{"compound": "periclase (MgO)", "system": "gallium-for-magnesium substitution next to a gallium-for-magnesium substitution, charge +1, spin 1/2, about C2v symmetry, nucleus: O with 5 Mg at 2.08 to 2.12 Å and 1 Ga at 2.16 Å, 2.16 Å from the atom with the most spin, mean of 2 alike", "method": "DD-PBE0 on HSE06 geometries", "remark": "this charge is never the stable one", "a_iso(¹⁷O) [MHz]": -128, "axial component of the ¹⁷O hyperfine tensor, (A∥ − A_iso)/2 [MHz]": -11.2, "¹⁷O nuclear quadrupole coupling e²Qq/h [MHz]": -1.18, "spin-up minus spin-down electron count in the atom's Voronoi cell [electrons]": 0.078}
{"compound": "HfSiO4", "space_group": "I41/amd", "system": "fluorine-for-oxygen substitution next to a vacant oxygen site, charge -1, atom: Hf with 6 O at 2.09 to 2.31 Å and 1 F at 2.21 Å, 2.2 Å from the defect", "method": "PBEsol ΔSCF on r²SCAN geometries", "remark": "such values missed their lab check, which had only other elements; the frozen core may make Hf's shifts 10 to 20% too large", "Hf 4f XPS chemical shift relative to the defect-free host [eV]": -0.91}
{"compound": "interstitial H near the interface of SiO2 on Si0.75Ge0.25(110) strained to Si", "system": "0.4 Å into the amorphous SiO2 from interface 1, bonded to 1 Si at charge +1, bonded to 1 Si at charge -1", "method": "HSE06", "remark": "one site in one model; shallow levels aren't counted; its rebonding leaves an atom further out short of a bond", "most stable defect charge state with the Fermi energy at the valence-band maximum of Si0.75Ge0.25 [e]": 1, "charge state with the lowest formation energy for E_F at the CBM of Si0.75Ge0.25 [e]": -1}
{"compound": "a-In-Ga-O (cation ratio In:Ga = 1:5)", "system": "Ga atom (with a share of the trapped electrons; neighbours O at 1.91, 1.94 and 1.95 Å; nearest metal Ga at 2.43 Å; 1.55 Å from the defect) at an O vacancy with one H 2.9 Å away (charge -1; as H on metal; the missing O was bonded to 4 Ga; the metals nearest to the vacant site are Ga at 1.4 Å, Ga at 1.5 Å, Ga at 2.4 Å, Ga at 3.5 Å and Ga at 3.8 Å)", "method": "LAK ΔSCF on r²SCAN geometries", "remark": "not checked against measurements; a learned potential made the glass; metals trap two of the electrons, and in HSE06 such forms are almost never as stable as charge +1; without the cell's charged background, about 0.2 eV higher per unit of positive charge", "core-electron binding energy shift ΔCEBE of Ga 2p from the Ga mean in the defect-free film [eV]": -0.32}
{"compound": "Si3H8 adsorbed on Si-terminated PtSi(011) (axes b < a < c) precovered with 3.8 CH3 per nm²", "system": "in-plane cell area 1.58 nm²", "method": "optB88-vdW//rev-vdW-DF2", "remark": "the same calculation in rev-vdW-DF2 missed its lab check on clean surfaces", "adsorption energy ΔE_ads (exothermic negative) [eV]": -0.68, "change in adsorption energy relative to the clean surface (positive = weaker binding) [eV]": -0.09}
{"compound": "diamond cubic Si", "system": "gold at a substitutional site next to sodium in an interstitial position, charge -1, spin 1/2, about C1 symmetry, nucleus: Si with 4 Si at 2.33 to 2.36 Å, 5.94 Å from the atom with the most spin", "method": "r²SCAN on HSE06 geometries", "remark": "the isotropic part lacks core polarization", "²⁹Si Fermi contact term [MHz]": -25.4, "anisotropic part b of the silicon-29 hyperfine interaction (where A∥ = a + 2b) [MHz]": -3.71}
{"compound": "single Pt adatom at a square-microfacet (A-type) step on the Ir(111) surface", "method": "transition-state theory on r²SCAN+rVV10", "remark": "this method missed its lab check on barriers", "hop frequency per pathway along the bottom of the step at 25 °C [s⁻¹]": 0.0071, "hop frequency per pathway along the bottom of the step at 100 °C [s⁻¹]": 6.5, "hop frequency per pathway along the bottom of the step at 250 °C [s⁻¹]": 15000, "hop frequency per pathway along the bottom of the step at 400 °C [s⁻¹]": 1.1e+06}
{"compound": "BN", "space_group": "F-43m", "system": "B primary knock-on atom (PKA), 51.4 eV transferred to an atom coordinated to 4 N, single event, 184 atoms per cell, 0 K, initial momentum along [1 1 0.17], 28° off the direction to a bonded atom, B lying 2.5 Å downrange at a lateral offset of 0.3 Å", "method": "r²SCAN molecular dynamics", "instantaneous KE of the primary recoil (t = 2.23 fs) [eV]": 41.39, "instantaneous KE of the primary recoil (t = 3 fs) [eV]": 33.82, "instantaneous KE of the primary recoil (t = 4.7 fs) [eV]": 26.92, "instantaneous KE of the primary recoil (t = 6.7 fs) [eV]": 18.66, "instantaneous KE of the primary recoil (t = 10.33 fs) [eV]": 11.34, "instantaneous KE of the primary recoil (t = 15.02 fs) [eV]": 8.46}
{"compound": "hydroxylated α-Al2O3(0001) slab carrying 15.3 bridging OH groups per square nanometer of surface", "system": "O atom (bonded to C and Zr; one of 4 alike) of intact adsorbed Zr(OMe)4, surface concentration Γ = 0.73 nm⁻²", "method": "r²SCAN on r²SCAN+rVV10 geometries", "Bader effective charge of oxygen in the ground state [e]": -1.21, "O Bader charge (core-hole state, incl. hole charge) [e]": -0.71, "Bader electron gain ΔN of the adsorbate in response to core ionization (overestimates the transferred charge)": 0.15, "range of initial-state O 1s core-level shifts among like atoms (max − min) [eV]": 0.16}
{"compound": "bare Ge(111)-(2×2) surface with adatoms", "system": "reaction SiHCl3(g) → SiCl3* + H* (dissociative adsorption; SiCl3 goes to the Ge rest atom and H to the Ge adatom) at an adatom and the nearest rest atom (bare Ge and bare Ge), A = 1.66 nm² per surface cell", "method": "transition-state theory on RPBE//r²SCAN+rVV10", "remark": "r2SCAN+rVV10 missed its lab check on barriers", "log10 of the number of barrier crossings per second per free site from the gas at 1 Torr, 300 °C": -8.5, "log10 of the number of barrier crossings per second per free site from the gas at 1 Torr, 400 °C": -7.0, "log10 of the number of barrier crossings per second per free site from the gas at 1 Torr, 500 °C": -6.0}
{"compound": "amorphous Ga-Zn oxide (Ga:Zn = 5:1)", "system": "O atom (bonded to 3 Ga; to 4 Ga without the defect; 2.95 Å from the defect) at an O vacancy (charge +2; the missing O was bonded to 3 Ga; nearest metals Ga at 2.3 Å, Ga at 2.3 Å, Ga at 2.9 Å, Ga at 3.0 Å and Zn at 3.3 Å)", "method": "r2SCAN", "remark": "not checked against measurements; a learned potential made the glass; includes a lasting rearrangement of the glass; without the cell's charged background, about 0.2 eV higher per unit of positive charge; with the core hole its sign may differ", "initial-state O 1s core-level binding energy shift relative to the O average in the defect-free film [eV]": 0.39, "initial-state O 1s core-level shift (CLS) from the same atom's binding energy in the pristine structure [eV]": 0.11}
{"compound": "a-In-Zn-O (cation ratio In:Zn = 1:3)", "system": "O atom (neighbours Zn at 1.97 Å (which has 4 O), Zn at 2.00 Å (4 O), Zn at 2.03 Å (4 O), Zn at 2.15 Å (4 O); 2.53 Å from the defect) at an O vacancy (charge +2; the missing O was bonded to 4 Zn; nearest metals Zn at 2.2 Å, Zn at 2.4 Å, Zn at 2.5 Å, Zn at 2.8 Å and Zn at 3.5 Å), broadening = 1 eV, energy calibrated to expt. ZnO peak", "method": "LAK with a full core hole on r²SCAN geometries", "remark": "not checked against measurements; a learned potential made the glass", "oxygen K-edge photoabsorption cross section at peak 1 of 4 [Mb]": 0.78, "O K-edge absorption cross section at the 2nd of 4 peaks [Mb]": 1.10, "O K-edge absorption cross section at the 3rd of 4 peaks [Mb]": 0.56, "peak absorption cross section σ_peak at the oxygen K edge (4th peak out of 4) [Mb]": 0.45}
{"compound": "amorphous SiO2 film on amorphous InGaZnO4", "system": "O atom (bonded to 1 O at 1.45 Å and 2 Zn at 1.99 to 2.04 Å; bonded to the added O; 2.5 Å into the amorphous InGaZnO4 from the interface) at interstitial O (charge 0; 1.7 Å into the amorphous InGaZnO4 from the interface) in a stack", "method": "r²SCAN ΔSCF on HSE06 geometries", "remark": "atoms' shifts narrowly missed their lab check; one small model of the interface", "ΔE_B(O 1s) referenced to the average line position inside the a-InGaZnO4 layer without the defect [eV]": 1.70}
{"compound": "α-cristobalite SiO2(101) surface with 4.9 single silanol groups per nm²", "system": "band of the Si-O stretch of OH bonded to Si (one mode per cell) at the reacting site after the step O-H* + Hf(OEt)4 → O-Hf(OEt)3* + EtOH, in-plane cell area of 1.6 nm²", "method": "rev-vdW-DF2", "remark": "such values missed their lab check in r2SCAN+rVV10; the product may have lower forms", "harmonic frequency [cm^-1]": 938}
{"compound": "initially bare W(110), after adsorbing 10.6 Br per nm²", "system": "reaction Br(g) → Br(surface), 0.85 nm² cell", "method": "r²SCAN+rVV10", "remark": "this method missed its lab check", "mean reaction energy between zero coverage and this coverage [eV]": -3.32}
{"compound": "amorphous indium gallium zinc oxide with an atomic ratio of In:Ga:Zn = 1:4:1", "system": "Ga atom (bonded to 4 O; 3.06 Å from the defect) at an O vacancy (charge +2; the missing O was bonded to 2 In and 1 Ga; nearest metals In at 2.3 Å, Ga at 2.7 Å, In at 2.8 Å, Ga at 3.1 Å and Ga at 3.3 Å)", "method": "HSE06 on r²SCAN geometries", "remark": "such values missed their lab check; a learned potential made the glass", "⁷¹Ga QCC (C_Q) [MHz]": 16.4}
{"compound": "Cl/TiC(100) (single adatom, bare surface)", "method": "transition-state theory on RPBE with r²SCAN+rVV10's prefactor", "remark": "the same calculation in r2SCAN+rVV10 missed its lab check on barriers", "rate constant k_hop(25 °C) per path, easiest direction [s⁻¹]": 3.5e+07, "rate constant k_hop(100 °C) per path, easiest direction [s⁻¹]": 3.1e+08, "rate constant k_hop(250 °C) per path, easiest direction [s⁻¹]": 3.9e+09, "rate constant k_hop(400 °C) per path, easiest direction [s⁻¹]": 1.6e+10}
{"compound": "amorphous In-Ga oxide (In:Ga = 3:1)", "system": "In atom (neighbours O at 2.07, 2.13, 2.15, 2.21, 2.27 and 2.43 Å; nearest metal Ga at 2.94 Å; 4.46 Å from the defect) at an O vacancy with one H 3.4 Å away (charge 0; as H on metal; the missing O was bonded to 2 In and 1 Ga; the metals nearest to the vacant site are In at 2.0 Å, In at 2.1 Å, In at 3.4 Å, In at 3.5 Å and In at 3.7 Å)", "method": "HSE06 on r²SCAN geometries", "remark": "not checked against measurements; a learned potential made the glass; this method's Ga and In couplings were 30 to 70% too small in two measured radicals; the isotropic part lacks core polarization; this form is never the stable one in HSE06", "Fermi contact term for ¹¹⁵In [MHz]": 39.9, "smallest-magnitude principal value of the ¹¹⁵In hyperfine tensor [MHz]": 38.2, "principal ¹¹⁵In hyperfine coupling constant of intermediate magnitude [MHz]": 38.7, "¹¹⁵In HFCC (largest-magnitude principal component) [MHz]": 42.7}
{"compound": "4H-SiC", "system": "fluorine-for-carbon substitution next to a titanium-for-silicon substitution, 4H polytype, charge state 0, C1 symmetry, close to Cs", "method": "PBEsol at r²SCAN's lattice", "F–Si bond length at the defect [Å]": 1.642}
{"compound": "a-In-Zn-O (cation ratio In:Zn = 1:2)", "system": "84 O atoms, non-defective cell, melt-quench realization 5", "method": "r2SCAN", "remark": "such values missed their lab check; a learned potential made the glass", "¹⁷O C_Q magnitude averaged over all sites [MHz]": 2.55, "mean oxygen-17 quadrupolar coupling magnitude C_Q for the 9 atoms with 3 metal nearest neighbours [MHz]": 4.13, "mean oxygen-17 quadrupolar coupling magnitude C_Q for the 73 atoms with 4 metal nearest neighbours [MHz]": 2.37}
{"compound": "monoclinic ZrO2", "space_group": "P21/c", "system": "nitrogen-for-oxygen substitution next to an yttrium-for-zirconium substitution, charge +1, spin 1/2, on the O site with 3 Zr at a mean 2.09 Å, about C1 symmetry, nucleus: Zr with 6 O at 2.07 to 2.28 Å and 1 N at 2.28 Å, 2.28 Å from the atom with the most spin", "method": "r²SCAN on HSE06 geometries", "⁹¹Zr nuclear quadrupole coupling constant (NQCC) [MHz]": 28.5, "spin-up minus spin-down electron count in the atom's Voronoi cell [electrons]": -0.007}
{"compound": "amorphous SiO2 between W(110) electrodes with 1.8 more O per nm²", "system": "added O atom (bonded to 6 W at 1.96 to 2.68 Å; 3.6 Å into the electrode from the electrode's outer plane) at interstitial O (3.6 Å into the electrode from the electrode's outer plane) in a stack", "method": "PBEsol ΔSCF on r²SCAN geometries", "remark": "atoms' shifts narrowly missed their lab check; one small model of the interface; the stack has a lower, rebuilt form; the shift's zero is unsure by a few tenths of an eV; includes this model's interface dipole", "ΔBE(O 1s) vs. the defect-free a-SiO2 average at 3–5.5 Å from the metal [eV]": -0.29, "initial-state contribution to the O 1s core-level shift relative to the average line 3 to 5.5 Å from the metal in defect-free amorphous SiO2 [eV]": 1.91, "total minus initial-state O 1s binding-energy shift, both referenced to the average 3–5.5 Å from the metal in amorphous SiO2 without the defect [eV]": -2.20}
{"compound": "bare Mo(110)", "system": "N atom (in C4H11NSi; bonded to 2 C and Si, and to Mo of the surface) of reacted SiH3(NEt2) (split into C4H11NSi (on Mo) and 2 × H (on Mo)), coverage 0.89 per nm²", "method": "PBEsol ΔSCF on r²SCAN+rVV10 geometries", "remark": "its lab check passed, but had no case like this; other products may be lower", "N 1s BE (vs. E_F, one-point calibration to experiment) [eV]": 399.18}
{"compound": "octafluorocyclobutane adsorbed on bare β-Si3N4(0001)", "system": "coverage 0.67 per nm², reacted: split into C4F5 (on N and Si) and 3 × F (on Si), 3 C-F bonds opened", "method": "r²SCAN+rVV10", "remark": "not checked against measurements; the surface is metastable, as it has a lower form; other products may be lower", "adsorption energy with surface reaction, referenced to the gas-phase molecule (exothermic negative) [eV]": -7.65}